Formula; Space group; Case; Functional; Result; measured
Ta₁₁V₄; P4₂/mnm; -; r2SCAN; "mass per unit volume 14.24 g/cm3; signed distance to the hull of all other phases (positive above) 40 meV atom⁻¹; cohesive energy 7.10 eV/atom; density of states at the Fermi level 0.78 per eV per atom"; -
NdIrIn2; Cmcm; -; r2SCAN; "mass per unit volume 10.32 g/cm3; signed distance to the hull of all other phases (positive above) -9 meV atom⁻¹; density of states at the Fermi level 0.61 per eV per atom"; -
Ti; P4₁32; spin polarisation off; r2SCAN; "mass per unit volume 4.56 g/cm3; cohesive energy 4.54 eV/atom; density of states at the Fermi level 1.018 per eV per atom"; "Ti (hcp, P63/mmc): density = 4.507 g/cm³ (293 K); Ti (phase not stated): cohesive energy = 107.7 kcal/mol (heat of sublimation at melting point)"
B11 TiAu; -; -; r2SCAN; "mass per unit volume 12.08 g/cm3; signed distance to the hull of all other phases (positive above) 6 meV atom⁻¹; cohesive energy 4.52 eV/atom; density of states at the Fermi level 0.51 per eV per atom"; -
Mg₇In₂; C2/m; -; r2SCAN; "mass per unit volume 3.29 g/cm3; signed distance to the hull of all other phases (positive above) 16 meV atom⁻¹; cohesive energy 1.95 eV/atom; density of states at the Fermi level 0.38 per eV per atom"; -
TmAuW₂O₈; P2/c; -; HSE06; "mass per unit volume 8.99 g/cm3; signed distance to the hull of all other phases (positive above) 148 meV atom⁻¹"; -
Ag₂ZnSnTe₃S; Cm; -; r2SCAN+rVV10; "mass per unit volume 5.82 g/cm3; signed distance to the hull of all other phases (positive above) 100 meV atom⁻¹; cohesive energy 3.02 eV/atom"; -
Sc₂MgO; P6₃/mmc; -; r2SCAN+rVV10; "mass per unit volume 3.13 g/cm3; signed distance to the hull of all other phases (positive above) 67 meV atom⁻¹; cohesive energy 4.87 eV/atom; density of states at the Fermi level 0.66 per eV per atom"; -
Sm₄RhCu₃; Pmm2; -; r2SCAN; "mass per unit volume 8.27 g/cm3; signed distance to the hull of all other phases (positive above) 8 meV atom⁻¹; density of states at the Fermi level 0.70 per eV per atom"; -
Mg₂AlCr₃S₈; R3̄m; -; r2SCAN; "mass per unit volume 3.07 g/cm3; signed distance to the hull of all other phases (positive above) 1 meV atom⁻¹; cohesive energy 4.22 eV/atom"; -
Y4CuS3; Cmmm; -; r2SCAN; "mass per unit volume 4.93 g/cm3; signed distance to the hull of all other phases (positive above) 35 meV atom⁻¹; cohesive energy 5.40 eV/atom; density of states at the Fermi level 0.63 per eV per atom"; -
Bi2OTe2; P4/nmm; -; r2SCAN+rVV10; "mass per unit volume 8.16 g/cm3; signed distance to the hull of all other phases (positive above) 100 meV atom⁻¹; cohesive energy 3.13 eV/atom"; -
Zr3Cd3N; Fd-3m; -; r2SCAN+rVV10; "mass per unit volume 8.15 g/cm3; signed distance to the hull of all other phases (positive above) 13 meV atom⁻¹; cohesive energy 4.52 eV/atom; density of states at the Fermi level 0.73 per eV per atom"; -
La2Pd5Ge2; P4/mmm; -; r2SCAN; "mass per unit volume 9.20 g/cm3; signed distance to the hull of all other phases (positive above) 27 meV atom⁻¹; cohesive energy 4.86 eV/atom; density of states at the Fermi level 0.46 per eV per atom"; -
pyrochlore Bi2Sn2O7; Fd-3m; -; r2SCAN+rVV10; "mass per unit volume 8.55 g/cm3; signed distance to the hull of all other phases (positive above) 17 meV atom⁻¹; cohesive energy 4.56 eV/atom"; -
HoNi₄Zn₈; I4/mmm; -; r2SCAN; "mass per unit volume 8.64 g/cm3; signed distance to the hull of all other phases (positive above) -4 meV atom⁻¹; density of states at the Fermi level 0.50 per eV per atom"; -
GdSbBr₆; C2; -; r2SCAN+rVV10; "mass per unit volume 4.57 g/cm3; signed distance to the hull of all other phases (positive above) 23 meV atom⁻¹; cohesive energy 3.36 eV/atom"; -
CrVO4-type InPO₄; Cmcm; -; r2SCAN; "mass per unit volume 4.78 g/cm3; signed distance to the hull of all other phases (positive above) -60 meV atom⁻¹; cohesive energy 5.09 eV/atom"; density = 4.9 g/cm³ (orthorhombic, 298 K)
Ag₂SiTe₃; Imm2; -; r2SCAN+rVV10; "mass per unit volume 5.78 g/cm3; signed distance to the hull of all other phases (positive above) 38 meV atom⁻¹; cohesive energy 3.14 eV/atom; density of states at the Fermi level 0.13 per eV per atom"; -
α-BiBr; -; -; r2SCAN+rVV10; "mass per unit volume 6.92 g/cm3; signed distance to the hull of all other phases (positive above) 13 meV atom⁻¹; cohesive energy 2.54 eV/atom"; -
Hf2AlN MAX phase; P63/mmc; -; PBEsol; "mass per unit volume 10.72 g/cm3; signed distance to the hull of all other phases (positive above) 5 meV atom⁻¹; density of states at the Fermi level 0.33 per eV per atom"; -
Hf3TiO8; I-42m; -; r2SCAN; "mass per unit volume 9.04 g/cm3; signed distance to the hull of all other phases (positive above) 35 meV atom⁻¹; cohesive energy 7.52 eV/atom"; -
Ca₂Mg₂Zn₁₅; R3̄m; -; r2SCAN; "mass per unit volume 5.90 g/cm3; signed distance to the hull of all other phases (positive above) 29 meV atom⁻¹; cohesive energy 1.76 eV/atom; density of states at the Fermi level 0.33 per eV per atom"; -
KLaO₂; R3̄m; -; r2SCAN; "mass per unit volume 4.69 g/cm3; signed distance to the hull of all other phases (positive above) -112 meV atom⁻¹; cohesive energy 5.48 eV/atom"; density = 4.72 g/cm³ (α-NaFeO2 type, X-ray density)
Pd32Be; Pm-3m; no spin; r2SCAN; "mass per unit volume 11.63 g/cm3; cohesive energy 4.10 eV/atom; density of states at the Fermi level 2.082 per eV per atom"; -
RbLi₂PS₄; I4̄2m; -; r2SCAN+rVV10; "mass per unit volume 2.43 g/cm3; signed distance to the hull of all other phases (positive above) 7 meV atom⁻¹; cohesive energy 3.61 eV/atom"; -
Sb₂AsSe₂; C2/m; -; r2SCAN+rVV10; "mass per unit volume 5.93 g/cm3; signed distance to the hull of all other phases (positive above) -4 meV atom⁻¹; cohesive energy 3.00 eV/atom"; -
Na₂W₂O₇; Cmc2₁; -; r2SCAN; "mass per unit volume 6.32 g/cm3; signed distance to the hull of all other phases (positive above) 9 meV atom⁻¹; cohesive energy 5.78 eV/atom"; -
Ca₃NiV₁₂O₃₂; C2/m; -; r2SCAN+U; "mass per unit volume 3.50 g/cm3; signed distance to the hull of all other phases (positive above) 27 meV atom⁻¹"; -
Tm₂Rh₃Al₉H₂; Cmcm; spin polarisation off; r2SCAN; "mass per unit volume 6.37 g/cm3; density of states at the Fermi level 0.077 per eV per atom"; -
Sr2CdZnS4; I-42m; -; r2SCAN; "mass per unit volume 3.47 g/cm3; signed distance to the hull of all other phases (positive above) 262 meV atom⁻¹; cohesive energy 3.65 eV/atom"; -
Sc5AsTe5; Cm; -; r2SCAN; "mass per unit volume 5.32 g/cm3; signed distance to the hull of all other phases (positive above) 56 meV atom⁻¹; cohesive energy 4.55 eV/atom; density of states at the Fermi level 0.49 per eV per atom"; -